Simulation summary

Within HLE16, Hf2S5SeSn (P3m1, trigonal) is found to have a directionally averaged hole effective mass (harmonic mean) of 0.408 m_e.
CdSe2Te3Zn4 (R3m, rhombohedral) was studied in r²SCAN, where its directionally averaged hole effective mass (harmonic mean) equals 0.244 m_e.
Within r²SCAN, Cd3S2Te4Zn3 (P3m1, trigonal) is found to have a directionally averaged hole effective mass (harmonic mean) of 0.315 m_e.
Within LAK, the potassium zirconium tungsten oxide K2ZrWO6 (Fm-3m, cubic) (remark: doubtful) is found to have a directionally averaged hole effective mass (harmonic mean) of 1.613 m_e.